Calculated properties

Q: What does r2SCAN on HSE06 geometries give for N on O's site in HfO2 (Pca21) (charge 0, spin 1/2, on the O site with 3 Hf at a mean 2.10 Å, about C1 symmetry, nucleus: Hf with 6 O at 2.04 to 2.23 Å and 1 N at 2.18 Å, 2.18 Å from the atom with the most spin) (remark: the electron may be partly the host's own; the isotropic part lacks core polarization)?
A: The isotropic ¹⁷⁷Hf hyperfine coupling a is -19.6 MHz and the axial ¹⁷⁷Hf hyperfine coupling b (A∥ = a + 2b) is -0.71 MHz.